{"formula": "Ta13W3", "sg": "#38", "case": "neutral Ta vacancy (VTa) (site 3 of 7), 32-atom simulation cell, Ta-rich chemical potentials", "xc": "N12", "remark": "doubtful: it includes the strain energy of another functional's geometry", "formation energy E_f [eV]": 3.90}
{"formula": "Nb3Co", "sg": "#223", "case": "neutral antisite Co on the Nb sublattice (CoNb), 32-atom simulation cell, Nb-rich chemical potentials", "xc": "r²SCAN+SOC", "formation energy E_f [eV]": 0.94}